First-principles data

r2SCAN-D4/SMD//B3LYP-D4 with 12 explicit outer waters gives the aqueous equilibrium [Ce(H2O)8]³⁺ + C4H4O5²⁻ ⇌ [Ce(C4H4O5)(H2O)6]⁺ + 2 H2O (ligand, in any protonation state: L-malate) (remark: the same calculation in ωB97M-V/SMD missed its lab check; the method's mean absolute error on like measurements is 2.9 log units; Ce's f orbital was held fixed, which can move it by several kJ/mol) a log10 of the binding constant at 25 °C of 10.9.

DFT-r2SCAN gives Ru substituting for Sc at the coincidence interface of Al3Sc(111) with Ta-terminated WC-type TaN(0001) (substituting for Sc 3.6 Å from the interface plane, one solute atom per 0.87 nm², matched at 1:4 surface cells, rotated by 0°, TaN strained by -1.6% and -1.6%) (remark: not checked against measurements; an idealized interface, with no sites tried inside the TaN) a segregation energy from a substitutional site in bulk Al3Sc (negative if bound) of -0.01 eV.

r2SCAN with half a core hole gives an O atom (neighbours Ga at 1.85 Å (which has 4 O), Ga at 1.93 Å (5 O), In at 2.17 Å (6 O)) in amorphous In-Ga-Zn-O (In:Ga:Zn = 3:2:1) (defect-free, melt-quenched sample 7, broadened by 1 eV, energy scale aligned to the experimental peak of ZnO) (remark: such values missed their lab check; a learned potential made the glass) an onset of the O K-edge absorption (where the cross-section reaches 0.25 Mb) of 532.22 eV, a centroid of the O K-edge absorption (over 528 to 548 eV) of 539.01 eV, a peak energy of the O K-edge absorption (1st of 3 peaks) of 534.2 eV, a peak energy of the O K-edge absorption (2nd of 3 peaks) of 537.1 eV and a peak energy of the O K-edge absorption (3rd of 3 peaks) of 541.3 eV.

r2SCAN+rVV10//rev-vdW-DF2 gives the fragmentation of surface-bound Rh(acac)(CO) into Rh(CO) and acac adsorbates on rhodium (100) (acac: acetylacetonate) (remark: this method puts whole depositions too far uphill) a reaction energy (each species adsorbed separately) of 0.38 eV.

DFT-r2SCAN predicts that a Ga atom (bonded to 4 O and 1 H; to 4 O without the defect; 2.03 Å from the defect) at interstitial H (charge -1; as H on metal; nearest metals Zn at 1.7 Å, Ga at 2.0 Å, Zn at 2.0 Å, Ga at 3.1 Å and Zn at 3.2 Å) in amorphous In-Ga-Zn oxide (In:Ga:Zn = 2:1:2) (remark: such values missed their lab check; a learned potential made the glass; usually not the lowest form at this charge) has a quadrupole coupling C_Q of ⁷¹Ga of -23.7 MHz and a field-gradient asymmetry η of 0.36.

rev-vdW-DF2 gives Ta(CH3O)(NH2)(ads) → Ta(CH3O)(NH)(ads) + H(ads) on ε-TaN(10-11) (N termination) (remark: this method missed its lab check; the barrier may be too low, as DFT didn't follow the whole path) an activation barrier from the adsorbed reactant of 0.86 eV.

binary-encounter-Bethe (BEB) theory on G0W0 levels//ωB97X-D3(BJ) predicts that gaseous Ru(CO)2(PH3) (name: dicarbonyl(phosphine)ruthenium) (remark: not checked against measurements) has a total electron-impact ionization cross section at 50 eV of 17.9 Å², a total electron-impact ionization cross section at 70 eV of 18.8 Å², a total electron-impact ionization cross section at 100 eV of 18.4 Å², a total electron-impact ionization cross section at 200 eV of 14.8 Å², a total electron-impact ionization cross section at 500 eV of 8.79 Å² and a total electron-impact ionization cross section at 1000 eV of 5.36 Å².

DFT-r2SCAN predicts that W5Si3 (pentatungsten trisilicide) (I4/mcm) (W5Si3-type crystal, [001] shear loading on (110), cell otherwise free to relax) has a volume change (at 1.4% shear strain) of 0.0 %, a volume change (at 3.5% shear strain) of 0.1 %, a volume change (at 7% shear strain) of 0.3 %, a volume change (at 10.5% shear strain) of 0.6 %, a volume change (at 14% shear strain) of 1.1 % and a volume change (at 17.5% shear strain) of 1.7 %.